According to harmonic transition-state theory on optB88-vdW//rev-vdW-DF2, the reaction Ir(C2H4)(acac)* → Ir(acac)* + C2H4* on Ir(100) (acac: acetylacetonate) (remark: the same calculation in rev-vdW-DF2 missed its lab check on barriers) has a log10 of the forward rate constant in s⁻¹ at 200 °C of -0.6, a log10 of the forward rate constant in s⁻¹ at 300 °C of 1.7, a log10 of the forward rate constant in s⁻¹ at 400 °C of 3.4 and a base-10 logarithm of the per-site reverse rate constant in s⁻¹ at 300 °C and unit coverages of 1.6.

According to harmonic transition-state theory on RPBE//rev-vdW-DF2, the reaction Ru(acac)2(CO)2* → Ru(CH3C(O)CHC(CH2)O)(acac)(CO)2* + H* on Ru(10-15) precovered with 5.9 NH per nm² (1.69 nm² cell, acac: acetylacetonate) (remark: the search may have missed a lower arrangement of the layer; may be too fast, as any rise to the separated fragments isn't counted; the reactant is unbound in this method, so this means little) has a log10 of the forward rate constant in s⁻¹ at 200 °C of 2.6, a log10 of the forward rate constant in s⁻¹ at 300 °C of 4.4 and a log10 of the forward rate constant in s⁻¹ at 400 °C of 5.6.

According to harmonic transition-state theory on optB88-vdW//rev-vdW-DF2, the reaction Rh(EtCp)(chd)* → Rh(cyclo[C(CHCH3)CHCHCHCH])(chd)* + H* on Rh(211) precovered with 7.9 O per nm² (1.78 nm² cell, chd: 1,3-cyclohexadiene) (remark: the same calculation in rev-vdW-DF2 missed its lab check on clean surfaces' barriers; the layer rearranges into a higher form than its reference, and a lower one may exist; an adsorbate's ring lies on the surface, and has nearly left its metal; may be too fast, as any rise to the separated fragments isn't counted) has a log10 of the forward rate constant in s⁻¹ at 200 °C of 5.0, a log10 of the forward rate constant in s⁻¹ at 300 °C of 6.4 and a log10 of the forward rate constant in s⁻¹ at 400 °C of 7.4.

At the harmonic transition-state theory on RPBE//rev-vdW-DF2 level, the reaction Si2H6* → 2 SiH3* on Mo(321) precovered with 3.6 N(CH3)2 per nm² (1.11 nm² cell) (remark: an adsorbed state may be short-lived; only a state on top of the layer, and a chemisorbed one may have been missed; it may split as it lands; the layer rearranges into a higher form than its reference, and a lower one may exist; getting through the layer probably has a higher barrier; only an estimate, as no saddle converged; the reactant is unbound in this method, so this means little) shows a log10 of the forward rate constant in s⁻¹ at 200 °C of -6.8, a log10 of the forward rate constant in s⁻¹ at 300 °C of -3.9 and a log10 of the forward rate constant in s⁻¹ at 400 °C of -1.8.